bare W(110) versus hydroxylated monoclinic ZrO2(-111), with 4.5 bridging OH per nm², initial uptake of tetrakis(dimethylamido)hafnium after the inhibitor (dimethylamino)trimethylsilane (100 Pa; a full layer wherever it stays), precursor at 10 Pa
functional: transition-state theory on optB88-vdW//r²SCAN+rVV10 (no better than guessing on published processes)
remark: r2SCAN+rVV10 missed its lab check on sticking probabilities; first steps on ideal surfaces, not a film's selectivity; this approach missed its lab check on selectivity; uptake on W(110) may be too high
decadic logarithm of the uptake rate ratio r(W(110))/r(ZrO2) at 150 °C: 39.0